At the r²SCAN shifted to the HSE06 gap level, La6ReO12 [R-3] shows a long-wavelength refractive index of 2.09, an ε_inf of 4.36, an index of refraction at 589 nm of 2.12, a Δn (long-wavelength limit) of 0.050, an optical anisotropy Δn (589 nm) of 0.043 and a direct-transition absorption onset at α = 1 × 10⁴ cm⁻¹ of 1.68 eV. According to r²SCAN+rVV10 shifted to the HSE06 gap, RbCmS4 [P4/nbm] has a long-wavelength refractive index of 2.38, an ε_inf of 5.65, an index of refraction at 589 nm of 2.53, a Δn (long-wavelength limit) of 0.335, an optical anisotropy Δn (589 nm) of 0.414 and a direct-transition absorption onset at α = 1 × 10⁴ cm⁻¹ of 2.82 eV. At the r²SCAN+rVV10 shifted to the HSE06 gap level, ordered ZnTe0.5Se0.5 [Cm] shows a long-wavelength refractive index of 2.62, an ε_inf of 6.86, an index of refraction at 589 nm of 2.88, a Δn (long-wavelength limit) of 0.005, an optical anisotropy Δn (589 nm) of 0.039 and a direct-transition absorption onset at α = 1 × 10⁴ cm⁻¹ of 2.27 eV. According to r²SCAN+rVV10 shifted to the HSE06 gap, RbMg2PuCl8 [P-1] has a long-wavelength refractive index of 1.62, an ε_inf of 2.63, an index of refraction at 589 nm of 1.64, a Δn (long-wavelength limit) of 0.016, an optical anisotropy Δn (589 nm) of 0.017 and an Abbe's number of 56.